When LuMoO4 in C2/c is calculated with derived from the RPA on the spins' coupling (on r2SCAN+U's orbitals) (remark: too small to rank the orders), the EFM − E_AFM for the lowest antiparallel configuration (RPA) is 4 meV per magnetic atom.
When RbNaLiMn3P3 in P4mm is calculated with derived from the RPA on the spins' coupling (on r2SCAN+U's orbitals), the EFM − E_AFM for the lowest antiparallel configuration (RPA) is 438 meV per magnetic atom.
We ran derived from the RPA on the spins' coupling (on r2SCAN+U's orbitals) on Fe3O2F5 in No. 14 and found that its EFM − E_AFM for the lowest antiparallel configuration (RPA) is 164 meV per magnetic atom.
When ScMoO3 in No. 148 is calculated with derived from the RPA on the spins' coupling (on r2SCAN+U's orbitals), the EFM − E_AFM for the lowest antiparallel configuration (RPA) is 256 meV per magnetic atom.
We ran derived from the RPA on the spins' coupling (on r2SCAN+U's orbitals) on CrF5 in No. 57 and found that its EFM − E_AFM for the lowest antiparallel configuration (RPA) is 3 meV per magnetic atom.
We ran derived from the RPA on the spins' coupling (on r2SCAN+U's orbitals) on AgMn2AlTe4 in No. 82 and found that its EFM − E_AFM for the lowest antiparallel configuration (RPA) is 30 meV per magnetic atom.
When Mg2CrRuO6 in No. 146 is calculated with derived from the RPA on the spins' coupling (on r2SCAN+U's orbitals), the EFM − E_AFM for the lowest antiparallel configuration (RPA) is 77 meV per magnetic atom.
When LiV4OF15 in No. 38 is calculated with derived from the RPA on the spins' coupling (on r2SCAN+U's orbitals), the EFM − E_AFM for the lowest antiparallel configuration (RPA) is 48 meV per magnetic atom.
We ran derived from the RPA on the spins' coupling (on r2SCAN+U's orbitals) on Sr2YFe3O8 in No. 123 and found that its EFM − E_AFM for the lowest antiparallel configuration (RPA) is 252 meV per magnetic atom.
When KMn2AsTe in I4mm is calculated with derived from the RPA on the spins' coupling (on r2SCAN+U's orbitals), the EFM − E_AFM for the lowest antiparallel configuration (RPA) is 306 meV per magnetic atom.
When NiCr2O4 in No. 74 is calculated with derived from the RPA on the spins' coupling (on r2SCAN+U's orbitals), the EFM − E_AFM for the lowest antiparallel configuration (RPA) is 49 meV per magnetic atom.
When VSiO3 in C2/c is calculated with derived from the RPA on the spins' coupling (on r2SCAN+U's orbitals), the EFM − E_AFM for the lowest antiparallel configuration (RPA) is 141 meV per magnetic atom.